Calculated properties

PET-OMat-S (machine-learned potential) gives orthorhombic lanthanum phosphide (La₂P) [No. 58] a shear modulus (Hill average) of 17.22 GPa, a Young's modulus (Hill average) of 45.51 GPa, a Poisson's ratio (Hill average) of 0.321, a longitudinal speed of sound in a polycrystal of 3.570 km/s, a transverse speed of sound in a polycrystal of 1.831 km/s and an elastic Debye temperature of 189.8 K. DFT (r2SCAN) gives M'-lutetium orthotantalate a shear modulus (Hill average) of 75.88 GPa, a Young's modulus (Hill average) of 194.5 GPa, a highest zone-centre vibration of the computed cell of 822.7 cm⁻¹, a Poisson's ratio (Hill average) of 0.281, a longitudinal speed of sound in a polycrystal of 5.068 km/s and a transverse speed of sound in a polycrystal of 2.794 km/s. PET-OMAD-S (machine-learned potential) predicts that tetragonal magnesium lead selenide (Mg₃PbSe₄) [No. 121] has a shear modulus (Hill average) of 5.42 GPa, a Young's modulus (Hill average) of 15.54 GPa, an elastic constant C11 of 50.62 GPa, an elastic constant C12 of 36.64 GPa, an elastic constant C13 of 34.00 GPa and an elastic constant C33 of 49.42 GPa. MACE-MPA-0 (machine-learned potential) predicts that tetragonal Ni-Cu-Al compound Ni₂CuAl [No. 123] has a shear modulus (Hill average) of 83.69 GPa, a Young's modulus (Hill average) of 215.8 GPa, an elastic constant C11 of 245.7 GPa, an elastic constant C12 of 103.7 GPa, an elastic constant C13 of 152.3 GPa and an elastic constant C33 of 232.7 GPa. PET-OMat-S (machine-learned potential) predicts that monoclinic Al1 As4 B2 Ga1 [No. 6] has a shear modulus (Hill average) of 55.45 GPa, a Young's modulus (Hill average) of 136.1 GPa, a highest zone-centre vibration of the computed cell of 625.3 cm⁻¹, a Poisson's ratio (Hill average) of 0.227, a Vickers hardness (empirical estimate) of 8.373 GPa and a longitudinal speed of sound in a polycrystal of 5.820 km/s. MACE-MPA-0 (machine-learned potential) predicts that monoclinic lanthanum mercury hafnium phosphide (LaHgHfP₃) [No. 11] has a shear modulus (Hill average) of 28.72 GPa, a Young's modulus (Hill average) of 75.33 GPa, a Poisson's ratio (Hill average) of 0.311, a longitudinal speed of sound in a polycrystal of 3.661 km/s, a transverse speed of sound in a polycrystal of 1.917 km/s and an elastic Debye temperature of 229.1 K. PET-OMat-S (machine-learned potential) gives tetragonal Sc-Rh-Ga compound Sc₃RhGa₂ [No. 123] (remark: doubtful: it relaxed to a cell whose proportions differ from the given one's by over 8%) a shear modulus (Hill average) of 35.07 GPa, a Young's modulus (Hill average) of 93.19 GPa, an elastic constant C11 of 133.3 GPa, an elastic constant C12 of 63.94 GPa, an elastic constant C13 of 84.53 GPa and an elastic constant C33 of 92.16 GPa. MACE-MPA-0 (machine-learned potential) predicts that tetragonal sodium gallium tin oxide (NaGaSnO₄) [No. 82] has a shear modulus (Hill average) of 20.64 GPa, a Young's modulus (Hill average) of 53.42 GPa, an elastic constant C11 of 76.42 GPa, an elastic constant C12 of 26.66 GPa, an elastic constant C13 of 34.97 GPa and an elastic constant C33 of 49.25 GPa.